Simulation summary

compound  space group  system  theory  result
triclinic Sr(HSeO$_{3}$)$_{2}$  P$\bar{1}$  holes in the valence band  HSE06+SOC  Seebeck coefficient at 900 K (doping 1e+18 per cm³) 762 μV/K; Seebeck coefficient at 900 K (doping 1e+19 per cm³) 563 μV/K; Seebeck coefficient at 900 K (doping 1e+20 per cm³) 365 μV/K; Seebeck coefficient at 900 K (doping 1e+21 per cm³) 173 μV/K
rhombohedral ScSb$_{3}$Te$_{6}$  R$\bar{3}$m  -  r2SCAN+rVV10  thermal expansion at 300 K (a) 12.4 ppm/K; thermal expansion at 300 K (b) 12.4 ppm/K; thermal expansion at 300 K (c) 17.1 ppm/K
LiAlSiO4·H2O  Pna21  -  DFT-r2SCAN  rms displacement along one axis at 298 K (Li) 0.115 Å; rms displacement along one axis at 298 K (Al) 0.074 Å; rms displacement along one axis at 298 K (H) 0.256 Å; rms displacement along one axis at 298 K (Si) 0.073 Å; rms displacement along one axis at 298 K (O) 0.113 Å
CaTiTeO6  P312  -  DFT-r2SCAN  rms displacement along one axis at 298 K (Ca) 0.087 Å; rms displacement along one axis at 298 K (Ti) 0.080 Å; rms displacement along one axis at 298 K (Te) 0.066 Å; rms displacement along one axis at 298 K (O) 0.085 Å